Calculated properties

crystal	case	functional	remark	O 1s XPS binding energy shift vs. the mean over O atoms in the defect-free film [eV]
amorphous InGaZnO4 with a low mass density of 5.53 g cm⁻³	O atom (neighbours Ga at 1.82 Å (which has 4 O), Zn at 1.86 Å (4 O), Zn at 1.99 Å (3 O); 2.78 Å from the defect) at interstitial H (charge -1; as H on metal; nearest metals Zn at 1.7 Å, Zn at 1.7 Å, Ga at 3.3 Å, Zn at 3.5 Å and In at 3.7 Å)	HSE06 ΔSCF on r2SCAN geometries	not checked against measurements; a learned potential made the glass; usually not the lowest form at this charge; without the cell's charged background, about 0.2 eV higher per unit of positive charge	-0.21